Within B3LYP-D4/C-PCM, the intermediate in the aqueous oxidation of the Si-Ge bond of Si(GeH3)F2-GeH3 (a cluster model of SiGe) by HO2⁻ (3 further explicit waters, etchant at 1 mol/L, multistep oxidation; at this point: adduct) is found to have a distance between the central Si and the leaving Ge of 2.403 Å, a new Si–O bond length of 1.803 Å and a ∠(new bond, bond to LG) of 94 deg.

Within r²SCAN on HSE06 geometries, the boron–vacancy pair (VGe–BGe) in Ge (at the measured lattice, charge 0, spin 1/2, about Cs symmetry, nucleus: Ge with 4 Ge at 2.45 to 2.47 Å, 2.47 Å from the atom with the most spin, mean of 2 alike) (remark: sensitive to the k-mesh; the isotropic part lacks core polarization) is found to have a ⁷³Ge Fermi contact hyperfine interaction of -8.24 MHz and a b(⁷³Ge) (hyperfine tensor with A∥ = a + 2b) of -2.21 MHz.

The fluorine-vacancy pair (F_i–Va_Ge) in zinc-blende SiGe (ordered-alloy cell, N↑ − N↓ equivalent to 0 μB with defect charge +1 and 1 μB with defect charge 0) was studied in r2SCAN meta-GGA (remark: the same atoms are lower as another defect; one charge is never the lowest (negative U); one charge would lose its carrier to a band; such barriers missed their lab check, and real ones can be far lower), where its electron capture barrier from Marcus theory (initial charge state +1) equals 0.97 eV, its hole capture barrier Eb (classical, CCD, initial charge state q = 0) equals 0.04 eV and its Marcus barrier for hole capture in charge state 0 equals 0.04 eV.

Within r²SCAN+rVV10, the reaction SiH4(g) → SiH3* + H* (dissociative adsorption) at the two atoms of one dimer (bare Si and bare Si) on adsorbate-free Si(001)-(2×1) strained biaxially by +3.0% in the surface plane (surface cell area 2.51 nm²) is found to have a length of the newly formed Si-Si bond in the product of 2.34 Å and a H-Si bond length of the newly formed bond in the product of 1.49 Å.

the CH3CH2OH adsorbate on Ru(0001) was studied in detailed balance with unit sticking on optB88-vdW//rev-vdW-DF2 (remark: the same calculation in rev-vdW-DF2 missed its lab check on binding energies), where its log10 k_des (s⁻¹) at 200 °C equals 7.5, its log10 k_des (s⁻¹) at 300 °C equals 9.0 and its log10 k_des (s⁻¹) at 400 °C equals 10.0.

the reaction Cu(hfac)* + H* → Cu* + Hhfac* on Al-terminated θ-CuAl2(001) (Hhfac: hexafluoroacetylacetone (enol), hfac: hexafluoroacetylacetonate) was studied in optB88-vdW//rev-vdW-DF2 (remark: this method puts whole depositions too far uphill; the surface itself rearranges), where its ΔrE for separately adsorbed species equals 0.36 eV.

Within scalar-relativistic r²SCAN, a pair of neutral Br and Rh atoms in vacuum (lowest electronic state found, head-on collision, vs. center-of-mass energy) (remark: not checked against measurements) is found to have a r_min at 1 eV of 1.783 Å, a r_min at 3 eV of 1.711 Å, a r_min at 10 eV of 1.562 Å, a r_min at 30 eV of 1.366 Å, a r_min at 100 eV of 1.120 Å and a r_min at 300 eV of 0.892 Å.

Within HSE06 ΔSCF on r²SCAN geometries, a Zn atom (neighbours O at 1.95, 2.00 and 2.05 Å; H at 1.75 Å; nearest metal Ga at 2.94 Å; 1.75 Å from the defect) at an O vacancy holding one H (charge +1; as H on metal; the missing O was bonded to 3 In and 1 Zn; nearest metals Zn at 2.0 Å, In at 2.0 Å, In at 2.7 Å, In at 3.1 Å and Ga at 3.3 Å) in a-InGaZnO4 (cooling rate 3 K/ps) (remark: not checked against measurements; a learned potential made the glass; without the cell's charged background, about 0.2 eV higher per unit of positive charge) is found to have a Zn 2p chemical shift in binding energy, referenced to the average of all Zn sites in the defect-free film of 0.12 eV.

Within ωB97M(2)//PBE0-D3(BJ), the gas-phase reaction HfEtCl3 → HfHCl3 + C2H4 (remark: not checked against measurements) is found to have a reaction enthalpy at 298 K of 141.1 kJ mol⁻¹.

the C-on-Si substitutional center near the interface of SiO2 with the polar basal planes of 4H-SiC (depth 3.2 Å in 4H-SiC from interface 1, Si-face (0001) 4H-SiC/SiO2, 4-fold C-coordinated site) was studied in HSE06 hybrid DFT (remark: one site in one model; one charge is only metastable; this method missed its lab check), where its (0/-1) charge transition level above the a-SiO2 VBM equals 5.53 eV and its thermodynamic transition level (0/-1), energy below the conduction band minimum of amorphous SiO2 equals 1.94 eV.

Within ωB97M-V/SMD//B3LYP-D4, the aqueous wet-etch step in which water breaks the Si-Cl bond of the post-halogen-etch silicon model cluster SiH2(SiH3)-Cl (associative pathway in pure water, 3 extra explicit H2O) (remark: this method missed its lab check; rough, as its top isn't a saddle) is found to have a Gibbs free energy barrier at 25 °C (largest rise from the reactants or any preceding minimum) of 23.6 kJ mol⁻¹ and a decadic logarithm of the Eyring–Polanyi rate per bond in s⁻¹ at 25 °C in neat water of 8.7.

the aqueous oxidation of the Si-C bond of Si(OSiH3)3-CH3 (a cluster model of a low-k organosilicate) by HO2⁻ (stepwise oxidative pathway, 1 M etchant, 3 added explicit waters) was studied in LC-ωPBE-D3(BJ)/SMD//B3LYP-D4 (remark: this method missed its lab check), where its Gibbs free energy of association of the separated reactants into the reactant complex at 25 °C equals 30.3 kJ mol⁻¹, its G(TS1) − G(separated reactants) for Si–O formation at 25 °C equals 51.4 kJ mol⁻¹, its free energy of the adduct intermediate relative to the isolated reactants at 25 °C equals 26.2 kJ mol⁻¹, its Gibbs energy of the second transition state relative to the separated reactants (C-O forms, Si-C breaks and O-O breaks, 25 °C) equals 147.9 kJ/mol and its Gibbs free energy change from the separated reactants to the product complex at 25 °C equals -332.7 kJ mol⁻¹.

Within rev-vdW-DF2, the reaction Mo(CH3)F4* + H* → MoF4* + CH4* on Mo(110) (remark: this method missed its lab check; only an estimate, as no saddle converged) is found to have an activation energy relative to the separately adsorbed reactants of 1.18 eV.

Within HSE06 on r²SCAN geometries, an O atom (bonded to 2 In and 3 Zn at 1.95 to 2.52 Å) in amorphous In-Zn mixed oxide with a molar In-to-Zn ratio of 1:5 (pristine, quenched model 1) (remark: such values missed their lab check; a learned potential made the glass) is found to have a ¹⁷O quadrupole coupling C_Q (eQV_zz/h) of -1.76 MHz.

Interstitial helium (He_i) in ScAl3 (Pm-3m) (lowest-energy site, He coordinated by 6 Al, relative to He gas) was studied in RPBE on rescaled r²SCAN geometries (remark: not checked against measurements), where its solution energy E_sol excluding zero-point energy equals 2.96 eV and its heat of solution with the ZPE correction calculated in r2SCAN equals 3.06 eV.

Within harmonic transition-state theory on r²SCAN+rVV10//rev-vdW-DF2, the reaction Ti(N(CH3)2)2Cl2* + SiH3* → Ti(N(CH3)2)2Cl* + SiH3Cl* on Si-terminated C54-TiSi2(111) (remark: the same calculation in rev-vdW-DF2 missed its lab check on barriers) is found to have a base-10 logarithm of the per-site forward rate constant in s⁻¹ at 200 °C and unit coverages of -0.5, a base-10 logarithm of the per-site forward rate constant in s⁻¹ at 300 °C and unit coverages of 1.8 and a base-10 logarithm of the per-site forward rate constant in s⁻¹ at 400 °C and unit coverages of 3.4.

the reaction CH2NH2* → CH2NH* + H* on Si-terminated NbSi2(10-12) was studied in harmonic transition-state theory on RPBE//rev-vdW-DF2, where its log10 kf(200 °C) in s⁻¹ equals 0.8, its log10 kf(300 °C) in s⁻¹ equals 2.9, its log10 kf(400 °C) in s⁻¹ equals 4.5 and its log10(k_rev/s⁻¹) at 300 °C, per site at unit coverages equals 2.0.

Within B2GP-PLYP-D3(BJ)//ωB97X-D3(BJ), dissociative electron attachment to gas-phase YH2(NH2) forming NH2⁻ and YH2 (remark: not checked against measurements) is found to have a 0 K thermochemical threshold energy of 3.71 eV.

Within B3LYP-D4/C-PCM, the second intermediate species in Si–N bond rupture through attack of OH⁻ on Si(NHSiH3)3-NH2 (a molecular model of silicon nitride) in aqueous medium (3 further explicit waters, etchant at 1 mol/L, associative path; at this point: adduct) is found to have a distance between the central Si and the leaving N of 2.153 Å, a new Si–O bond length of 1.663 Å and a ∠(new bond, bond to LG) of 87 deg.

Within PBE0-D3(BJ)//ωB97X-D3(BJ), the gas-phase DI process [AlF3]2 + e⁻ → AlF3 + AlF3⁺ + 2 e⁻ (remark: not checked against measurements) is found to have a 0 K thermochemical threshold energy of 16.03 eV.

Within HSE06 hybrid DFT, an N dangling bond (back-bonded to two Si) near the SiO2/Si3N4 interface (z = 6.0 Å into amorphous Si3N4, with z = 0 at interface 2) (remark: one site in one model) is found to have a total spin magnetisation in charge state -1 of 0.00 Bohr magnetons, a minimum bond length at the N atom (N–Si bond), charge state -1 of 1.629 Å and an intrinsic atomic orbital charge, N atom, q = -1 of -1.17 e.

The reaction Hf(NMe2)4 → Hf(NMe2)3* + NMe2* (Hf(NMe2)4 = tetrakis(dimethylamido)hafnium) at a full inhibitor layer of benzotriazole (bound by benzotriazole → C6H5N3*; 2.0 per nm²) on W(110) (clean surface) (1.48 nm² surface unit cell) was studied in r²SCAN+rVV10, where its d(Hf–N) of the reacting pair at the TS equals 2.61 Å and its d(N–W) of the reacting pair at the TS equals 2.60 Å.

the W_2 cluster on a 1T-SnS2 monolayer (most stable isomer identified, with any surface reaction) was studied in r²SCAN+rVV10 (remark: it reacts with the surface, and a lower structure may well be missing), where its d_min(W-W) in the cluster equals 2.83 Å, its nearest-neighbor distance to a surface S atom equals 2.11 Å, its Bader charge transfer from the cluster to the support (positive when the cluster loses electrons) equals 2.72 e, its sum of the Hirshfeld spin moments of the cluster atoms equals 0.0 Bohr magnetons and its metal–support adhesion energy of the whole cluster, with the free cluster held in its adsorbed shape (positive if bound) equals 11.91 eV.

the oxidation of the In–As bond in In(OH)2(H2O)-AsH2 (a cluster model of InAs) by aqueous H2O2 in the presence of H3O⁺ (3 further explicit waters, etchant at 1 mol/L, its parts already together, an alternative to the lowest path found, multistep oxidation) was studied in r²SCAN-D4/SMD//B3LYP-D4 (remark: this method missed its lab check; the vibrations don't confirm a saddle; the metal has fewer neighbors than in many solids, so may react far more easily than its film; the metal may hold too few waters; ωB97M-V's barriers on metals are below measured ones), where its Gibbs free energy barrier at 25 °C (largest rise from the reactants or any preceding minimum) equals 78.6 kJ mol⁻¹.